Calculated properties

Q: What does MACE-MPA-0+D3(BJ) (machine-learned potential) give for solid hydrogen peroxide (HO)?
A: The wavenumber of the lowest-lying optical phonon at the Brillouin zone centre (negative if imaginary) is 57.07 cm-1.

Task: estimate the PET-MAD-S 1.6 (machine-learned potential) result for Cu2CdI4 (space group No. 121).
Answer: wavenumber of the lowest-lying optical phonon at the Brillouin zone centre (negative if imaginary) 46.94 cm-1

Task: estimate the r²SCAN result for Cd3Se2Te (space group P3m1).
Answer: wavenumber of the lowest-lying optical phonon at the Brillouin zone centre (negative if imaginary) 27.46 cm-1, directionally averaged lattice thermal conductivity κL at 300 K 4.914 W/(m K), κL (⊥ c, 300 K) 4.909 W/(m K), c-axis lattice thermal conductivity at 300 K 4.925 W/(m K) and direction-averaged lattice contribution to the thermal conductivity at 300 K with every element isotopically pure 4.982 W/(m K)

Task: estimate the r²SCAN result for HfNiGe2 (space group P4/nmm).
Answer: wavenumber of the lowest-lying optical phonon at the Brillouin zone centre (negative if imaginary) 88.74 cm-1

Task: estimate the r²SCAN result for Pt2CoIn (space group No. 123) (at the lattice parameters of Pt2AuIn).
Answer: wavenumber of the lowest-lying optical phonon at the Brillouin zone centre (negative if imaginary) 68.33 cm-1

Q: What does PBEsol give for Co4PtNi (space group P6/mmm) (at 6 GPa)?
A: The wavenumber of the lowest-lying optical phonon at the Brillouin zone centre (negative if imaginary) is 52.08 cm-1.

Task: estimate the HSE06 result for MnSi2 (manganese disilicide) (space group No. 123).
Answer: wavenumber of the lowest-lying optical phonon at the Brillouin zone centre (negative if imaginary) 214.1 cm-1

Task: estimate the HSE06 result for Sc2O3 (scandium sesquioxide) (space group No. 12).
Answer: wavenumber of the lowest-lying optical phonon at the Brillouin zone centre (negative if imaginary) 102.5 cm-1

Q: What does PET-OMAD-S (machine-learned potential) give for antifluorite dilithium oxide?
A: The wavenumber of the lowest-lying optical phonon at the Brillouin zone centre (negative if imaginary) is 442.4 cm-1.

Q: What does HSE06 give for ordered Rb0.5Na0.5MgAs (space group No. 99)?
A: The wavenumber of the lowest-lying optical phonon at the Brillouin zone centre (negative if imaginary) is 72.25 cm-1.

Task: estimate the PBEsol result for AgCdAlSe3 (space group No. 8).
Answer: wavenumber of the lowest-lying optical phonon at the Brillouin zone centre (negative if imaginary) 29.54 cm-1

Q: What does PBEsol give for InGaTe (space group P3m1) (+2% uniaxial strain along [0001], other dimensions held)?
A: The wavenumber of the lowest-lying optical phonon at the Brillouin zone centre (negative if imaginary) is 70.08 cm-1.

Task: estimate the r²SCAN result for NaGeSb (space group P63mc).
Answer: wavenumber of the lowest-lying optical phonon at the Brillouin zone centre (negative if imaginary) 33.03 cm-1

Q: What does HSEsol give for CaNi3B (space group No. 99) (at the lattice parameters of CaPt3B) (remark: doubtful: a control may not isolate what it is meant to, or may not be quite as described)?
A: The wavenumber of the lowest-lying optical phonon at the Brillouin zone centre (negative if imaginary) is 116.6 cm-1.

Task: estimate the r²SCAN result for LiSr2CuO4 (space group No. 123).
Answer: wavenumber of the lowest-lying optical phonon at the Brillouin zone centre (negative if imaginary) 113.4 cm-1

Q: What does HSE03 give for SrMgAgSn2 (space group I-4m2) (+1.5% uniaxial strain along [001])?
A: The wavenumber of the lowest-lying optical phonon at the Brillouin zone centre (negative if imaginary) is 44.92 cm-1.